Simulation summary

formula  theory  remark  result
P-3m1 MgI2(0001) on R-3m Sb2Te2Se(0001)  r2SCAN+rVV10 with HSE06 band edges  -  valence band lineup (MgI₂ measured from Sb₂Te₂Se) -2.08 eV; conduction band lineup (MgI₂ measured from Sb₂Te₂Se) 1.85 eV
4H SiC (112̄0) deposited on MgSiN₂ (010) (Pna2₁)  r2SCAN+rVV10 with HSE06 band edges  -  valence band lineup (SiC measured from MgSiN₂) 2.00 eV; conduction band lineup (SiC measured from MgSiN₂) -0.445 eV
Fm-3m CaO(100) on Pmc21 AlInN2(010) [wurtzite (10-10)]  r2SCAN+rVV10 with HSE06 band edges  -  valence band lineup (CaO measured from AlInN₂) -0.727 eV; conduction band lineup (CaO measured from AlInN₂) 2.07 eV
Pn-3m Cu2O(110) on P21/c As2S3(010)  r2SCAN+rVV10 with HSE06 band edges  -  valence band lineup (Cu₂O measured from As₂S₃) 1.31 eV; conduction band lineup (Cu₂O measured from As₂S₃) 0.560 eV
GaAs (110) (F4̄3m) deposited on SrZrO₃ (100) (Pm3̄m), fit 3  r2SCAN+rVV10 with HSE06 band edges  -  valence band lineup (GaAs measured from SrZrO₃) 2.53 eV; conduction band lineup (GaAs measured from SrZrO₃) -1.01 eV
Fm-3m KCl(100) on Fm-3m BaS(100)  r2SCAN+rVV10 with HSE06 band edges  -  valence band lineup (KCl measured from BaS) -2.39 eV; conduction band lineup (KCl measured from BaS) 1.14 eV
KPrO₂ (101̄4) (R3̄m) deposited on GeTe (112̄0) (R3m)  r2SCAN+rVV10 with HSE06 band edges  4f levels left out  valence band lineup (KPrO₂ measured from GeTe) -2.11 eV; conduction band lineup (KPrO₂ measured from GeTe) 2.20 eV
Pnnm CaBr2(010) on I41/a SrAu2O4(112)  r2SCAN+rVV10 with HSE06 band edges  -  valence band lineup (CaBr₂ measured from SrAu₂O₄) -0.383 eV; conduction band lineup (CaBr₂ measured from SrAu₂O₄) 2.37 eV
CuGaSe₂ (110) (I4̄2d) deposited on Si (110) (Fd3̄m)  r2SCAN+rVV10 with HSE06 band edges  -  valence band lineup (CuGaSe₂ measured from Si) -0.345 eV; conduction band lineup (CuGaSe₂ measured from Si) -0.0966 eV
PrOBr (001) (P4/nmm) deposited on ZnGa₂O₄ (100) (Fd3̄m)  r2SCAN+rVV10 with HSE06 band edges  4f levels left out  valence band lineup (PrOBr measured from ZnGa₂O₄) 1.21 eV; conduction band lineup (PrOBr measured from ZnGa₂O₄) 2.17 eV
Pm-3m KZnF3(100) on P4mm PbTiO3(100)  r2SCAN+rVV10 with HSE06 band edges  -  valence band lineup (KZnF₃ measured from PbTiO₃) -2.75 eV; conduction band lineup (KZnF₃ measured from PbTiO₃) 0.769 eV
Ba₅Nb₄O₁₅ (0001) (P3̄m1) deposited on SnS₂ (0001) (P3̄m1)  r2SCAN+rVV10 with HSE06 band edges  -  valence band lineup (Ba₅Nb₄O₁₅ measured from SnS₂) 1.20 eV; conduction band lineup (Ba₅Nb₄O₁₅ measured from SnS₂) 3.02 eV
LaLuO₃ (001) (Pnma) deposited on CuAlSe₂ (101) (I4̄2d)  r2SCAN+rVV10 with HSE06 band edges  -  valence band lineup (LaLuO₃ measured from CuAlSe₂) -2.13 eV; conduction band lineup (LaLuO₃ measured from CuAlSe₂) 2.12 eV
Al₂O₃ (0001) (R3̄c) deposited on LuN (100) (Fm3̄m)  r2SCAN+rVV10 with HSE06 band edges  -  valence band lineup (Al₂O₃ measured from LuN) -3.95 eV; conduction band lineup (Al₂O₃ measured from LuN) 3.18 eV
P2/c ScNbO4(010) on F-43m CdTe(110)  r2SCAN+rVV10 with HSE06 band edges  -  valence band lineup (ScNbO₄ measured from CdTe) -2.53 eV; conduction band lineup (ScNbO₄ measured from CdTe) 1.32 eV
Rb₂TeCl₆ (111) (Fm3̄m) deposited on CaIn₂P₂ (0001) (P6₃/mmc)  r2SCAN+rVV10 with HSE06 band edges  -  valence band lineup (Rb₂TeCl₆ measured from CaIn₂P₂) -1.29 eV; conduction band lineup (Rb₂TeCl₆ measured from CaIn₂P₂) 0.645 eV
NaF (100) (Fm3̄m) deposited on CsF (100) (Fm3̄m)  r2SCAN+rVV10 with HSE06 band edges  -  valence band lineup (NaF measured from CsF) -0.854 eV; conduction band lineup (NaF measured from CsF) 0.636 eV
P4/nmm BaHfN2(001) on R3m GeTe(11-20)  r2SCAN+rVV10 with HSE06 band edges  -  valence band lineup (BaHfN₂ measured from GeTe) 0.170 eV; conduction band lineup (BaHfN₂ measured from GeTe) 1.61 eV
I41/a ZrGeO4(112) on P63/mmc MoTe2(0001)  r2SCAN+rVV10 with HSE06 band edges  -  valence band lineup (ZrGeO₄ measured from MoTe₂) -3.36 eV; conduction band lineup (ZrGeO₄ measured from MoTe₂) 1.26 eV
Fm-3m PbF2(110) on I-42d AgAlSe2(101)  r2SCAN+rVV10 with HSE06 band edges  -  valence band lineup (PbF₂ measured from AgAlSe₂) -2.62 eV; conduction band lineup (PbF₂ measured from AgAlSe₂) 0.492 eV
Fm-3m BaO(100) on C2/m AlNbO4(001)  r2SCAN+rVV10 with HSE06 band edges  -  valence band lineup (BaO measured from AlNbO₄) 2.06 eV; conduction band lineup (BaO measured from AlNbO₄) 0.167 eV
MgBr₂ (0001) (P3̄m1) deposited on Ag₂GeS₃ (010) (Cmc2₁)  r2SCAN+rVV10 with HSE06 band edges  -  valence band lineup (MgBr₂ measured from Ag₂GeS₃) -1.92 eV; conduction band lineup (MgBr₂ measured from Ag₂GeS₃) 1.92 eV
Fm-3m KI(100) on I4/mmm KAgO(211)  r2SCAN+rVV10 with HSE06 band edges  -  valence band lineup (KI measured from KAgO) -1.37 eV; conduction band lineup (KI measured from KAgO) 0.384 eV
Pna21 BeSiN2(010) on P-3m1 BaMg2Sb2(10-11)  r2SCAN+rVV10 with HSE06 band edges  -  valence band lineup (BeSiN₂ measured from BaMg₂Sb₂) -2.41 eV; conduction band lineup (BeSiN₂ measured from BaMg₂Sb₂) 2.92 eV